Computed values

## monoclinic InIrO [P2_1/c]
r2SCAN results
ΔEf: -0.98 eV atom⁻¹

## tetragonal YCo2 [I4_1/amd]
r2SCAN results
ΔEf: -0.05 eV atom⁻¹

## rhombohedral Sn4As2Se [R-3m]
r2SCAN+rVV10 results
ΔEf: -0.17 eV atom⁻¹

## rhombohedral As2TeS2 [R-3m]
r2SCAN+rVV10 results
ΔEf: 0.05 eV atom⁻¹